First-principles data

1. amorphous InGaZnO4 of low density (5.53 g/cm³), Zn atom (bonded to 4 O at 1.92 to 1.99 Å) (the lower in coupling of 2 such), defect-free, quenched sample 6: LAK on r²SCAN geometries (remark: such values missed their lab check; a learned potential made the glass) ⁶⁷Zn quadrupolar coupling constant C_Q -15.8 MHz
2. In-Ga-Zn oxide (amorphous, 1:1:4 metal atomic ratio), Zn atom (bonded to 4 O; 3.01 Å from the defect) at interstitial H (charge -1; as H on metal; nearest metals In at 1.8 Å, In at 2.0 Å, Zn at 3.0 Å, Zn at 3.0 Å and Zn at 3.2 Å): LAK on r²SCAN geometries (remark: such values missed their lab check; a learned potential made the glass; usually not the lowest form at this charge; includes a lasting rearrangement of the glass) ⁶⁷Zn quadrupolar coupling constant C_Q 21.7 MHz
3. In-Ga-Zn oxide (amorphous, 4:2:3 metal atomic ratio), Zn atom (bonded to 4 O; to 5 O without the defect; 2.67 Å from the defect) at interstitial H (charge +1; as a hydroxyl; nearest metals Zn at 2.3 Å, In at 2.4 Å, Ga at 2.5 Å, Zn at 2.7 Å and In at 3.0 Å): HSE06 on r²SCAN geometries (remark: such values missed their lab check; a learned potential made the glass; includes a lasting rearrangement of the glass; the sign means little, as η is near 1) ⁶⁷Zn quadrupolar coupling constant C_Q -9.7 MHz
4. In-Ga-Zn oxide (amorphous, 1:1:2 metal atomic ratio), Zn atom (bonded to 4 O; 2.50 Å from the defect) at interstitial H (charge +1; as a hydroxyl; nearest metals Zn at 2.5 Å, Zn at 2.6 Å, In at 2.7 Å, In at 2.8 Å and Ga at 2.9 Å): r2SCAN meta-GGA (remark: such values missed their lab check; a learned potential made the glass; includes a lasting rearrangement of the glass) ⁶⁷Zn quadrupolar coupling constant C_Q -20.9 MHz, EFG asymmetry parameter η 0.75
5. a-InZnO (In:Zn = 1:1), Zn atom (bonded to 4 O at 1.87 to 2.17 Å), quenched, defect-free, sample ID 4: r²SCAN with semicore states (remark: such values missed their lab check; a learned potential made the glass; the sign means little, as η is near 1) ⁶⁷Zn quadrupolar coupling constant C_Q 23.8 MHz
6. amorphous In-Ga-Zn oxide (In:Ga:Zn = 1:3:6), Zn atom (bonded to 4 O; 2.56 Å from the defect) at interstitial H (charge -1; as a hydroxyl; nearest metals Zn at 2.5 Å, Zn at 2.6 Å, In at 2.7 Å, Ga at 3.0 Å and Zn at 3.0 Å): LAK on r²SCAN geometries (remark: such values missed their lab check; a learned potential made the glass; it may ionize in a larger cell; metals trap two of the electrons, and in HSE06 such forms are almost never as stable as charge +1; includes a lasting rearrangement of the glass; the sign means little, as η is near 1) ⁶⁷Zn quadrupolar coupling constant C_Q 26.3 MHz
7. In-Ga-Zn oxide (amorphous, 4:1:1 metal atomic ratio), Zn atom (bonded to 4 O; 2.31 Å from the defect) at interstitial H (charge -1; as a hydroxyl; nearest metals Zn at 2.3 Å, Ga at 2.5 Å, In at 2.5 Å, Zn at 2.7 Å and Ga at 2.8 Å): r2SCAN meta-GGA (remark: such values missed their lab check; a learned potential made the glass; it may ionize in a larger cell; metals trap two of the electrons, and in HSE06 such forms are almost never as stable as charge +1) ⁶⁷Zn quadrupolar coupling constant C_Q 20.4 MHz, EFG asymmetry parameter η 0.39
8. amorphous In-Zn oxide (In:Zn = 1:2), Zn atom (bonded to 4 O; 2.47 Å from the defect) at an O vacancy holding two H (charge +2; as one H on metal and a hydroxyl; the missing O was bonded to 2 In and 2 Zn; nearest metals Zn at 2.0 Å, In at 2.1 Å, In at 2.6 Å, Zn at 3.0 Å and Zn at 3.0 Å): LAK on r²SCAN geometries (remark: such values missed their lab check; a learned potential made the glass) ⁶⁷Zn quadrupolar coupling constant C_Q 34.5 MHz
9. a-InZnO (In:Zn = 1:3), Zn atom (bonded to 4 O at 1.94 to 2.02 Å) (the highest in coupling of 3 such), quenched, defect-free, sample ID 4: LAK on r²SCAN geometries (remark: such values missed their lab check; a learned potential made the glass) ⁶⁷Zn quadrupolar coupling constant C_Q 22.5 MHz
10. In-Ga-Zn oxide (amorphous, 1:2:1 metal atomic ratio), Zn atom (bonded to 4 O; 3.91 Å from the defect) at interstitial H (charge -1; as H on metal; nearest metals In at 1.8 Å, In at 2.6 Å, In at 3.2 Å, In at 3.4 Å and Ga at 3.4 Å): r2SCAN meta-GGA (remark: such values missed their lab check; a learned potential made the glass; usually not the lowest form at this charge) ⁶⁷Zn quadrupolar coupling constant C_Q -15.1 MHz, EFG asymmetry parameter η 0.88
11. a-GaZnO (Ga:Zn = 1:5), Zn atom (bonded to 3 O; to 4 O without the defect; 1.71 Å from the defect) at an O vacancy (charge 0; the missing O was bonded to 4 Zn; nearest metals Zn at 1.5 Å, Zn at 1.7 Å, Zn at 2.0 Å, Zn at 2.1 Å and Zn at 2.8 Å): LAK on r²SCAN geometries (remark: such values missed their lab check; a learned potential made the glass) ⁶⁷Zn quadrupolar coupling constant C_Q -23.8 MHz
12. In-Ga-Zn oxide (amorphous, 5:1:3 metal atomic ratio), Zn atom (bonded to 4 O; 2.37 Å from the defect) at interstitial H (charge +1; as a hydroxyl; nearest metals Zn at 2.4 Å, In at 2.5 Å, In at 2.8 Å, In at 3.0 Å and In at 3.1 Å): r2SCAN meta-GGA (remark: such values missed their lab check; a learned potential made the glass) ⁶⁷Zn quadrupolar coupling constant C_Q 3.9 MHz, EFG asymmetry parameter η 0.88
13. In-Ga-Zn oxide (amorphous, 3:1:2 metal atomic ratio), Zn atom (bonded to 4 O at 1.90 to 2.00 Å), quenched, defect-free, sample ID 1: r²SCAN with semicore states (remark: such values missed their lab check; a learned potential made the glass) ⁶⁷Zn quadrupolar coupling constant C_Q -20.9 MHz
14. amorphous Ga-Zn oxide (Ga:Zn = 1:2), Zn atom (bonded to 4 O at 1.90 to 2.25 Å), defect-free, quenched sample 2: LAK on r²SCAN geometries (remark: such values missed their lab check; a learned potential made the glass) ⁶⁷Zn quadrupolar coupling constant C_Q -26.4 MHz
15. In-Ga-Zn oxide (amorphous, 5:1:6 metal atomic ratio), Zn atom (bonded to 5 O; 2.97 Å from the defect) at an O vacancy holding one H (charge +1; as H on metal; the missing O was bonded to 2 In and 2 Zn; nearest metals Zn at 2.0 Å, In at 2.3 Å, Zn at 2.4 Å, In at 2.5 Å and Zn at 2.9 Å): r2SCAN meta-GGA (remark: such values missed their lab check; a learned potential made the glass) ⁶⁷Zn quadrupolar coupling constant C_Q -18.8 MHz, EFG asymmetry parameter η 0.34
16. In-Ga-Zn oxide (amorphous, 2:1:1 metal atomic ratio), Zn atom (bonded to 3 O; 3.93 Å from the defect) at interstitial H (charge +1; as a hydroxyl; nearest metals Zn at 2.4 Å, Ga at 2.5 Å, In at 2.6 Å, In at 2.7 Å and In at 2.7 Å): r2SCAN meta-GGA (remark: such values missed their lab check; a learned potential made the glass) ⁶⁷Zn quadrupolar coupling constant C_Q 54.9 MHz, EFG asymmetry parameter η 0.13